Calculated properties

- clean Cu(111), surface Cu atom (bonded to H and 9 Cu; level with the adsorbate-free surface's top heavy atom; one of 2 alike) beside the adsorbed product of the step GeH4 → GeH3* + H*, coverage = 1.14/nm2: r²SCAN+rVV10 (remark: the product may have lower forms) bond length Cu-H 1.72 Å, shortest bond length Cu-Cu 2.49 Å, longest bond length Cu-Cu 2.55 Å